InP, +2% (001) biaxial strain; PET-OMat-S (machine-learned potential); elastic strain energy 5.183 meV atom⁻¹; mean in-plane normal stress in the tension-positive convention 1.569 GPa
Ga2SbAs (space group P-4m2), -3% biaxial strain in the (100) plane; MACE-MPA-0 (machine-learned potential); elastic strain energy 16.67 meV atom⁻¹; mean in-plane normal stress in the tension-positive convention -3.404 GPa
Pb2SSe (space group P4/mmm), +3% uniaxial strain along [001]; MACE-MPA-0 (machine-learned potential); elastic strain energy 7.142 meV atom⁻¹; uniaxial stress (+ tensile, − compressive) 2.490 GPa
ordered Sn0.125Ge0.125Si0.75 (space group R3m, #160), +1.2% (0001) biaxial strain; DFT-PBE; elastic strain energy 3.447 meV atom⁻¹; mean in-plane normal stress in the tension-positive convention 2.043 GPa
PrTiO3 (space group R-3c, #167), +1% (0001) biaxial strain; PET-OMat-S (machine-learned potential); elastic strain energy 2.329 meV atom⁻¹; mean in-plane normal stress in the tension-positive convention 3.068 GPa
ordered Al0.5Ga1.5O3 (space group Cm, #8), uniaxial [001] strain of +2%; PET-MAD-S 1.6 (machine-learned potential); elastic strain energy 3.341 meV atom⁻¹; uniaxial stress (+ tensile, − compressive) 5.295 GPa
C (space group Fd-3m, #227), +0.5% (111) biaxial strain; DFT-PBE; elastic strain energy 0.657 meV atom⁻¹; mean in-plane normal stress in the tension-positive convention 6.181 GPa
FePt3 (space group P4/mmm, #123), +2.25% (001) biaxial strain, out-of-plane dimension fixed; MEAM (force field); elastic strain energy 23.01 meV atom⁻¹; mean in-plane normal stress in the tension-positive convention 10.83 GPa
InAlO3 (space group Imma), +2% biaxial strain in the (010) plane, other dimensions held; DFT-PBE; elastic strain energy 11.34 meV atom⁻¹; mean in-plane normal stress in the tension-positive convention 8.866 GPa
t-Te, +1.6% (0001) biaxial strain, out-of-plane dimension fixed; rev-vdW-DF2; elastic strain energy 2.710 meV atom⁻¹; mean in-plane normal stress in the tension-positive convention 0.804 GPa
GeSi3O8 (space group C2/m), -3% biaxial strain in the (100) plane; DFT-PBE (remark: doubtful); elastic strain energy 25.51 meV atom⁻¹
Co2PdNi (space group R-3m, #166), -2% (0001) biaxial strain; MACE-MPA-0 (machine-learned potential); elastic strain energy 12.97 meV atom⁻¹; mean in-plane normal stress in the tension-positive convention -8.859 GPa
ordered Si0.25Ge0.75 (space group P-4m2, #115), +3.6% (001) biaxial strain; GFN1-xTB (tight binding); elastic strain energy 19.50 meV atom⁻¹; mean in-plane normal stress in the tension-positive convention 3.486 GPa
wurtzite GaN (space group P63mc), +1.8% shear strain between [0001] and [11-20]; RPBE; elastic strain energy 0.976 meV atom⁻¹; shear stress 1.426 GPa
Cd5S3Se2 (space group R3m), +1.5% uniaxial strain along [0001]; PET-MAD-S 1.6 (machine-learned potential); elastic strain energy 1.162 meV atom⁻¹; uniaxial stress (+ tensile, − compressive) 0.932 GPa
Sr2TiSnO6 (space group I4/m, #87), uniaxial [001] strain of -0.75%; DFT (LDA); elastic strain energy 0.605 meV atom⁻¹; uniaxial stress (+ tensile, − compressive) -2.128 GPa
MgZn2O3 (space group Cmc21), -2% biaxial strain in the (010) plane; rigid-ion Morse (force field); elastic strain energy 3.959 meV atom⁻¹; mean in-plane normal stress in the tension-positive convention -2.635 GPa
HfGe2SiO8 (space group Pm), +0.8% biaxial strain in the (001) plane; DFT (LDA) (remark: doubtful: it includes the strain energy of another functional's geometry); elastic strain energy 2.532 meV atom⁻¹
zinc-blende AlP, +1.6% (110) biaxial strain; MACE-MPA-0 (machine-learned potential); elastic strain energy 6.081 meV atom⁻¹; mean in-plane normal stress in the tension-positive convention 2.922 GPa
zinc-blende BP (space group F-43m), +2.25% biaxial strain in the (001) plane, other dimensions held; DFT-PBE; elastic strain energy 14.64 meV atom⁻¹; mean in-plane normal stress in the tension-positive convention 8.466 GPa
WMo (space group Cmmm), +2% biaxial strain in the (001) plane; DFT-PBE; elastic strain energy 17.00 meV atom⁻¹; mean in-plane normal stress in the tension-positive convention 8.476 GPa
cinnabar-type CdTe, +1.5% (0001) biaxial strain; DFT (r2SCAN); elastic strain energy 2.300 meV atom⁻¹; mean in-plane normal stress in the tension-positive convention 0.875 GPa
A15 Nb3Ge (space group Pm-3n, #223), -1% (110) biaxial strain; PET-OMat-S (machine-learned potential); elastic strain energy 2.797 meV atom⁻¹; mean in-plane normal stress in the tension-positive convention -2.636 GPa
Y6ScGaN8 (space group P2/m, #10), +1.2% (001) biaxial strain; PET-OMAD-S (machine-learned potential); elastic strain energy 4.307 meV atom⁻¹; mean in-plane normal stress in the tension-positive convention 4.247 GPa